GGA-PBEsol run on M-type LuTaO4 in C2/c, -2.4% biaxial strain in the (001) plane, other dimensions held (remark: without LO-TO splitting) finished: maximum zone-center phonon frequency (no LO-TO splitting) = 840 cm⁻¹
GGA-PBEsol run on Sc2NiGa in P4/mmm, no. 123 finished: in-plane ρλ product = 12.33 10⁻¹⁶ Ω m², Poisson's ratio (Voigt–Reuss–Hill average) = 0.302, aggregate compressional wave velocity VP = 5.470 km/s, transverse acoustic velocity vT in polycrystalline form = 2.916 km/s, elastic-constant Debye temperature TD = 379.3 K
HSE run on Hf2RhZn in Fm-3m finished: lowest optical-branch frequency at the BZ center (negative for an imaginary mode) = 59.23 cm⁻¹
r²SCAN run on MgGeAsP in I212121 finished: electron effective mass = 0.40 m0